Computed values

1. intermetallic Pd7Pt2Ga2 in No. 44: r²SCAN interband imaginary permittivity ε″ at 0.5 eV 100, interband imaginary permittivity ε″ at 0.75 eV 76, interband imaginary permittivity ε″ at 1 eV 57, interband imaginary permittivity ε″ at 1.25 eV 41, interband imaginary permittivity ε″ at 1.5 eV 33, interband imaginary permittivity ε″ at 2 eV 22
2. intermetallic Ca6In5 in No. 71: r²SCAN interband imaginary permittivity ε″ at 0.5 eV 62, interband imaginary permittivity ε″ at 0.75 eV 56, interband imaginary permittivity ε″ at 1 eV 39, interband imaginary permittivity ε″ at 1.25 eV 24, interband imaginary permittivity ε″ at 1.5 eV 13, interband imaginary permittivity ε″ at 2 eV 9.4